* orthorhombic LiAuCm4O8 (space group #65): r²SCAN spacing between the uppermost valence band and the next one of like spin 0.39 eV